Calculated properties

| Crystal | Case | Theory | Remark | Change in diffusion activation energy from bulk to boundary (direction of lowest activation energy) [eV] | Ea,gb(min) − Ea,bulk + ΔE_seg [eV] |
|---|---|---|---|---|---|
| Ge diffusion along the coincidence interface of Cu(111) with Ti-terminated TiN(111) | matched at 4:3 surface cells, rotated by 30°, TiN strained by -2.4% and -2.4% | DFT (PBEsol) | the same calculation in r2SCAN missed its lab check; an idealized interface; may depend on the cell's width | -0.34 | -0.89 |
| Ti diffusion along the Σ11 (332)[1-10] symmetric tilt grain boundary in fcc Al | - | RPBE | the same calculation in r2SCAN missed its lab check; may depend on the cell's width | -0.74 | -0.78 |